Formula & System & Functional & Remark & d(Zn–C) [Å] & Bond length between adsorbate Zn and surface N [Å] & Vertical distance above the highest heavy atom of the adsorbate-free surface [Å] \\
\hline
clean AlN(10-10) slab & Zn atom (in C2H5Zn; bonded to C, and to N of the surface) of the adsorbed product of the step ZnEt2 → ZnEt* + Et*, coverage 1.08 per nm² & r2SCAN+rVV10 & the product may have lower forms & 1.93 & 1.87 & 1.7 \\